When a Sb atom (in C6H18SbSi2Sn; bonded to 2 Si and Sn) of the adsorbed product of the step O-SnCl* + Sb(SiMe3)3 → O-Sn(Sb(SiMe3)2)* + SiMe3Cl (earlier: SnCl2 binds at O-H and loses Cl as HCl) on low-cristobalite SiO2 (101) facet terminated by single silanols at 4.9/nm² (adsorption density 0.61 nm⁻²) is calculated with HSE06 ΔSCF on r2SCAN+rVV10 geometries (remark: its lab check passed, but had no case like this; its calibration, in a metal, may not carry over; the product may have lower forms), the binding energy Eb of the antimony 3d5/2 level with respect to the vacuum level of the surface without adsorbates (calibrated to one measured line) is 532.63 eV.